Computed values

Task: estimate the rev-vdW-DF2 result for Rh(CH<sub>2</sub>CHCH<sub>2</sub>)(CO) adsorbed on the mixed aluminum/rhodium-terminated (110) face of RhAl already covered with 4.0 Al(CH<sub>3</sub>) species per square nanometer (A = 1.01 nm²).
Answer: d(Rh_ads–Al_surf), shortest 2.46 Å, shortest bond from adsorbate Rh to surface Rh 2.73 Å, d(C_ads–Rh_surf), shortest 2.05 Å, maximum Rh-C bond length within the adsorbate 2.25 Å, r<sub>max</sub>(C–C), adsorbate-internal bonds 1.42 Å and C–O bond length in the adsorbate 1.19 Å